Computed values

pristine Ir(111), Co atom (bonded to 4 C, and to Ir of the surface) of intact adsorbed dicobalt hexacarbonyl tert-butylacetylene, adsorption density 0.63 nm⁻² by PBEsol ΔSCF on r2SCAN+rVV10 geometries (remark: its lab check passed, but had no case like this; partly dissociated, with a bond stretched by over 18%; its calibration, in a metal, may not carry over; at best metastable, as a reacted form is lower; less sure for a transition metal in a compound) => Co 2p3/2 core-level binding energy (CLBE, Fermi-level reference, aligned to one measured peak) 778.78 eV